Compound, Theory, "off-diagonal fraction κOD/κL at room temperature (BTE, r2SCAN) [%]", κL anisotropy (max/min) at room temperature from the r²SCAN phonon BTE, r2SCAN BTE phonon thermal conductivity κph in the direction of poorest heat conduction at room temperature [W m⁻¹ K⁻¹], r2SCAN BTE mode-averaged phonon linewidth normalized by frequency at room temperature [%], avg. lattice thermal conductivity (LTC) at room temperature with the r2SCAN meta-GGA [W m⁻¹ K⁻¹]
wurtzite-stannite copper zinc silicon selenide, Boltzmann equation in r2SCAN, 3.00, 1.28, 4.22, 2.10, 4.88